formula	system	functional	remark	result
(110) surface of silicon with every outermost atom terminated by a single hydrogen atom	etch step (*Si)(*SiH)2Si• + CF3I(g) → (*Si)(*SiH)2SiI + CF3(g) (the dangling bond taking I from CF3I), in-plane cell area of 1.25 nm²	transition-state theory on r2SCAN+rVV10	this method missed its lab check on barriers; a barrierless path may exist; semilocal DFT tends to lower or remove radicals' barriers; the saddle may be that of another motion	log10 of the rate of crossing the barrier in s⁻¹ (from the gas at 1 Torr, per free site, 25 °C) 4.2; log10 of the rate of crossing the barrier in s⁻¹ (from the gas at 1 Torr, per free site, 250 °C) 2.9; log10 of the rate of crossing the barrier in s⁻¹ (from the gas at 1 Torr, per free site, 600 °C) 2.4
bare Ge(001)-2×1 surface	reaction GeH3SiH3(g) → GeH2SiH3* + H* (dissociative adsorption) at neighbouring atoms of two dimers in one row (bare Ge and bare Ge), surface supercell of 2.56 nm²	transition-state theory on rev-vdW-DF2//r2SCAN+rVV10	r2SCAN+rVV10 missed its lab check on barriers	log10 of the rate of crossing the barrier in s⁻¹ (from the gas at 1 Torr, per free site, 300 °C) 0.3; log10 of the rate of crossing the barrier in s⁻¹ (from the gas at 1 Torr, per free site, 400 °C) 0.4; log10 of the rate of crossing the barrier in s⁻¹ (from the gas at 1 Torr, per free site, 500 °C) 0.5; log10 of the rate constant of crossing the barrier in s⁻¹ (from the adsorbed state, 300 °C) 7.4; log10 of the rate constant of crossing the barrier in s⁻¹ (from the adsorbed state, 400 °C) 8.1; log10 of the rate constant of crossing the barrier in s⁻¹ (from the adsorbed state, 500 °C) 8.6
α-cristobalite SiO2(101) with an F coverage of 4.9 nm⁻²	ligand transfer F* + Htfac → tfac* + HF (tfac = trifluoroacetylacetonate), which hands tfac to a top Si atom (originally bonded to 3 O and 1 F), cell area 1.63 nm²	transition-state theory on r2SCAN+rVV10	this method missed its lab check on barriers; the products lie above the transition state	log10 of the rate of crossing the barrier in s⁻¹ (from the gas at 1 Torr, per free site, 150 °C) -8.8; log10 of the rate of crossing the barrier in s⁻¹ (from the gas at 1 Torr, per free site, 250 °C) -7.2; log10 of the rate of crossing the barrier in s⁻¹ (from the gas at 1 Torr, per free site, 350 °C) -6.1; log10 of the rate constant of crossing the barrier in s⁻¹ (from the adsorbed state, 150 °C) -2.6; log10 of the rate constant of crossing the barrier in s⁻¹ (from the adsorbed state, 250 °C) 0.1; log10 of the rate constant of crossing the barrier in s⁻¹ (from the adsorbed state, 350 °C) 1.9
β-Si3N4(0001) slab with 6.0 NH2 and 6.0 NH surface sites per nm²	reaction N-AlMeCl* + N2H4 → N-AlCl(NHNH2)* + CH4 (co-reactant's ligand exchange; following N-H* + AlMe2Cl → N-AlMeCl* + CH4; the grafted Al is bonded to one N and two NH2 of the surface), simulation cell of area 1.50 nm²	transition-state theory on rev-vdW-DF2//r2SCAN+rVV10	r2SCAN+rVV10 missed its lab check on barriers	log10 of the rate of crossing the barrier in s⁻¹ (from the gas at 1 Torr, per free site, 100 °C) -9.5; log10 of the rate of crossing the barrier in s⁻¹ (from the gas at 1 Torr, per free site, 200 °C) -7.2; log10 of the rate of crossing the barrier in s⁻¹ (from the gas at 1 Torr, per free site, 300 °C) -5.7; log10 of the rate of crossing the barrier in s⁻¹ (from the gas at 1 Torr, per free site, 400 °C) -4.6; log10 of the rate constant of crossing the barrier in s⁻¹ (from the adsorbed state, 100 °C) -5.5; log10 of the rate constant of crossing the barrier in s⁻¹ (from the adsorbed state, 200 °C) -2.0
H-terminated InN(000-1)	reaction In(CH3)3(g) + H* → In(CH3)2* + CH4(g) (exchange with a surface group; the molecule's C atom bonds to the surface group's H atom, and the rest of the molecule stays on the surface) at a surface N atom, θ_H = 0.75 ML, cell area 1.30 nm²	transition-state theory on r2SCAN+rVV10	not checked against measurements	log10 of the rate of crossing the barrier in s⁻¹ (from the gas at 1 Torr, per free site, 400 °C) 3.7; log10 of the rate of crossing the barrier in s⁻¹ (from the gas at 1 Torr, per free site, 550 °C) 3.2; log10 of the rate of crossing the barrier in s⁻¹ (from the gas at 1 Torr, per free site, 700 °C) 2.9; log10 of the rate constant of crossing the barrier in s⁻¹ (from the adsorbed state, 400 °C) 4.1; log10 of the rate constant of crossing the barrier in s⁻¹ (from the adsorbed state, 550 °C) 5.9; log10 of the rate constant of crossing the barrier in s⁻¹ (from the adsorbed state, 700 °C) 7.2
diamond(100)-(2×1) surface whose dimer atoms each carry one H	etch step H2O2(g) → H2O (near the surface, with no covalent bond to it) + O (on a further C and a further H), with the surface's C-H parted (the first reaction of H2O2 near the C-C back bond of (*C)2(*CH)CH), cell area 1.01 nm²	transition-state theory on RPBE//r2SCAN+rVV10	r2SCAN+rVV10 missed its lab check on barriers; another bond may react more easily; its electronic state is in doubt	log10 of the rate of crossing the barrier in s⁻¹ (from the gas at 1 Torr, per free site, 25 °C) -21.5; log10 of the rate of crossing the barrier in s⁻¹ (from the gas at 1 Torr, per free site, 250 °C) -11.0; log10 of the rate of crossing the barrier in s⁻¹ (from the gas at 1 Torr, per free site, 600 °C) -5.2
a-Si2N2O with coverages of 1.7 nm⁻² for NH2, 3.4 nm⁻² for OH and 3.4 nm⁻² for NH	etch step (*N)(*O)2SiF + HCl(g) → (*N)(*O)SiClF + *OH (HCl breaking the Si-O back bond), reacting Si (pre-reaction bonds Si–F 1.59, Si–O 1.62/1.62, Si–N 1.70 Å), 1.62 Å bond broken, 1.18 nm² slab cell	transition-state theory on rev-vdW-DF2//r2SCAN+rVV10	r2SCAN+rVV10 missed its lab check on barriers; its edge-sharing tetrahedra may be unusually reactive; one patch of a glass that a learned potential made; one site of one small amorphous model; the surface is metastable, as it has a lower form	log10 of the rate of crossing the barrier in s⁻¹ (from the gas at 1 Torr, per free site, 25 °C) -9.9; log10 of the rate of crossing the barrier in s⁻¹ (from the gas at 1 Torr, per free site, 250 °C) -4.8; log10 of the rate of crossing the barrier in s⁻¹ (from the gas at 1 Torr, per free site, 600 °C) -2.0